Calculated properties

scalar-relativistic r2SCAN predicts that a pair of neutral P atoms in vacuum (most stable electronic state found) has a highest occupied molecular orbital energy at a separation of 1.5 Å of -6.88 eV, a highest occupied molecular orbital energy at a separation of 1.6 Å of -7.10 eV and a highest occupied molecular orbital energy at a separation of 1.8 Å of -7.38 eV.
scalar-relativistic r2SCAN gives the isolated neutral Mn–Fe diatomic system (most stable electronic state found) a highest occupied molecular orbital energy at a separation of 0.5 Å of -4.19 eV, a highest occupied molecular orbital energy at a separation of 0.6 Å of -4.44 eV, a highest occupied molecular orbital energy at a separation of 0.7 Å of -4.23 eV, a highest occupied molecular orbital energy at a separation of 0.8 Å of -3.26 eV, a highest occupied molecular orbital energy at a separation of 0.9 Å of -3.42 eV and a highest occupied molecular orbital energy at a separation of 1 Å of -3.42 eV.
scalar-relativistic r2SCAN predicts that the isolated neutral Zr–Au diatomic system (most stable electronic state found) has a highest occupied molecular orbital energy at a separation of 0.35 Å of -3.49 eV, a highest occupied molecular orbital energy at a separation of 0.4 Å of -1.91 eV, a highest occupied molecular orbital energy at a separation of 0.45 Å of -2.55 eV, a highest occupied molecular orbital energy at a separation of 0.5 Å of -3.54 eV, a highest occupied molecular orbital energy at a separation of 0.6 Å of -2.62 eV and a highest occupied molecular orbital energy at a separation of 0.7 Å of -3.33 eV.
scalar-relativistic r2SCAN predicts that the isolated neutral As–Ru diatomic system (most stable electronic state found) has a highest occupied molecular orbital energy at a separation of 1.3 Å of -3.95 eV, a highest occupied molecular orbital energy at a separation of 1.4 Å of -4.14 eV, a highest occupied molecular orbital energy at a separation of 1.5 Å of -4.10 eV, a highest occupied molecular orbital energy at a separation of 1.6 Å of -3.94 eV, a highest occupied molecular orbital energy at a separation of 1.8 Å of -4.40 eV and a highest occupied molecular orbital energy at a separation of 2 Å of -4.29 eV.
scalar-relativistic r2SCAN gives the isolated neutral Sc–Co diatomic system (most stable electronic state found) a highest occupied molecular orbital energy at a separation of 1.1 Å of -3.72 eV, a highest occupied molecular orbital energy at a separation of 1.2 Å of -3.71 eV, a highest occupied molecular orbital energy at a separation of 1.3 Å of -3.75 eV, a highest occupied molecular orbital energy at a separation of 1.4 Å of -3.81 eV, a highest occupied molecular orbital energy at a separation of 1.5 Å of -3.91 eV and a highest occupied molecular orbital energy at a separation of 1.6 Å of -4.03 eV.
scalar-relativistic r2SCAN predicts that the isolated neutral Se–Re diatomic system (most stable electronic state found) has a highest occupied molecular orbital energy at a separation of 1.4 Å of -4.60 eV, a highest occupied molecular orbital energy at a separation of 1.5 Å of -4.28 eV, a highest occupied molecular orbital energy at a separation of 1.6 Å of -4.13 eV, a highest occupied molecular orbital energy at a separation of 1.8 Å of -4.42 eV, a highest occupied molecular orbital energy at a separation of 2 Å of -4.73 eV and a highest occupied molecular orbital energy at a separation of 2.2 Å of -5.01 eV.
scalar-relativistic r2SCAN predicts that an isolated pair of neutral Mg and Te atoms (lowest electronic state found) has a highest occupied molecular orbital energy at a separation of 2 Å of -5.34 eV, a highest occupied molecular orbital energy at a separation of 2.2 Å of -5.06 eV and a highest occupied molecular orbital energy at a separation of 2.4 Å of -4.87 eV.
scalar-relativistic r2SCAN predicts that the isolated neutral Sr–Ba diatomic system (most stable electronic state found) has a highest occupied molecular orbital energy at a separation of 2.4 Å of -2.76 eV, a highest occupied molecular orbital energy at a separation of 2.6 Å of -2.80 eV, a highest occupied molecular orbital energy at a separation of 2.8 Å of -2.82 eV, a highest occupied molecular orbital energy at a separation of 3 Å of -2.70 eV, a highest occupied molecular orbital energy at a separation of 3.25 Å of -2.47 eV and a highest occupied molecular orbital energy at a separation of 3.5 Å of -2.28 eV.
scalar-relativistic r2SCAN predicts that the isolated neutral Sr–Cs diatomic system (most stable electronic state found) has a highest occupied molecular orbital energy at a separation of 1.4 Å of -3.30 eV, a highest occupied molecular orbital energy at a separation of 1.5 Å of -2.72 eV, a highest occupied molecular orbital energy at a separation of 1.6 Å of -2.60 eV, a highest occupied molecular orbital energy at a separation of 1.8 Å of -2.03 eV, a highest occupied molecular orbital energy at a separation of 2 Å of -2.10 eV and a highest occupied molecular orbital energy at a separation of 2.2 Å of -1.99 eV.
scalar-relativistic r2SCAN gives the isolated neutral H–Ni diatomic system (most stable electronic state found) a highest occupied molecular orbital energy at a separation of 0.25 Å of -5.64 eV, a highest occupied molecular orbital energy at a separation of 0.3 Å of -5.68 eV, a highest occupied molecular orbital energy at a separation of 0.35 Å of -5.74 eV, a highest occupied molecular orbital energy at a separation of 0.4 Å of -5.79 eV, a highest occupied molecular orbital energy at a separation of 0.45 Å of -5.84 eV and a highest occupied molecular orbital energy at a separation of 0.5 Å of -5.87 eV.
scalar-relativistic r2SCAN predicts that an isolated pair of neutral B and Al atoms (lowest electronic state found) has a highest occupied molecular orbital energy at a separation of 0.07 Å of -9.90 eV, a highest occupied molecular orbital energy at a separation of 0.1 Å of -9.54 eV, a highest occupied molecular orbital energy at a separation of 0.125 Å of -9.39 eV, a highest occupied molecular orbital energy at a separation of 0.15 Å of -9.30 eV, a highest occupied molecular orbital energy at a separation of 0.2 Å of -9.11 eV and a highest occupied molecular orbital energy at a separation of 0.25 Å of -6.43 eV.
scalar-relativistic r2SCAN predicts that the isolated neutral Cl–Lu diatomic system (most stable electronic state found) has a highest occupied molecular orbital energy at a separation of 1.3 Å of -4.10 eV, a highest occupied molecular orbital energy at a separation of 1.4 Å of -3.96 eV, a highest occupied molecular orbital energy at a separation of 1.5 Å of -3.89 eV, a highest occupied molecular orbital energy at a separation of 1.6 Å of -3.90 eV, a highest occupied molecular orbital energy at a separation of 1.8 Å of -4.04 eV and a highest occupied molecular orbital energy at a separation of 2 Å of -4.24 eV.
scalar-relativistic r2SCAN predicts that the isolated neutral Kr–I diatomic system (most stable electronic state found) has a highest occupied molecular orbital energy at a separation of 1.3 Å of -2.46 eV, a highest occupied molecular orbital energy at a separation of 1.4 Å of -2.42 eV, a highest occupied molecular orbital energy at a separation of 1.5 Å of -2.39 eV, a highest occupied molecular orbital energy at a separation of 1.6 Å of -2.37 eV, a highest occupied molecular orbital energy at a separation of 1.8 Å of -2.40 eV and a highest occupied molecular orbital energy at a separation of 2 Å of -3.17 eV.
scalar-relativistic r2SCAN predicts that the isolated neutral Ti–Pt diatomic system (most stable electronic state found) has a highest occupied molecular orbital energy at a separation of 0.3 Å of -4.50 eV, a highest occupied molecular orbital energy at a separation of 0.35 Å of -5.36 eV, a highest occupied molecular orbital energy at a separation of 0.4 Å of -4.71 eV, a highest occupied molecular orbital energy at a separation of 0.45 Å of -1.92 eV, a highest occupied molecular orbital energy at a separation of 0.5 Å of -3.24 eV and a highest occupied molecular orbital energy at a separation of 0.6 Å of -2.81 eV.
scalar-relativistic r2SCAN gives the isolated neutral Li–Br diatomic system (most stable electronic state found) a highest occupied molecular orbital energy at a separation of 0.8 Å of -4.44 eV, a highest occupied molecular orbital energy at a separation of 0.9 Å of -4.32 eV, a highest occupied molecular orbital energy at a separation of 1 Å of -4.19 eV, a highest occupied molecular orbital energy at a separation of 1.1 Å of -4.40 eV, a highest occupied molecular orbital energy at a separation of 1.2 Å of -4.98 eV and a highest occupied molecular orbital energy at a separation of 1.3 Å of -5.58 eV.
scalar-relativistic r2SCAN gives the isolated neutral Xe–W diatomic system (most stable electronic state found) a highest occupied molecular orbital energy at a separation of 2.6 Å of -3.53 eV, a highest occupied molecular orbital energy at a separation of 2.8 Å of -3.71 eV, a highest occupied molecular orbital energy at a separation of 3 Å of -3.86 eV and a highest occupied molecular orbital energy at a separation of 3.25 Å of -4.01 eV.